Crystal & Symmetry & Theory & Calculated least direct gap [eV] & Calculated band gap with spin-orbit coupling [eV] \\
\hline
sodium thallium sulfide (NaTlS$_{3}$) & No. 8 & r²SCAN+rVV10 & 1.57 & 1.16 \\